## Fe2O2(TeO3) [P21/c], (0 0 1) facet, terminated by O over O and Fe
r²SCAN+U results
O surface-atom displacement along the outward normal, referenced to the slab center: -0.05 Å

## CaHgPb [P63/mmc], (0001) facet, terminated by half a layer of Ca over HgPb
DFT-r2SCAN results
Ca surface-atom displacement along the outward normal, referenced to the slab center: -0.49 Å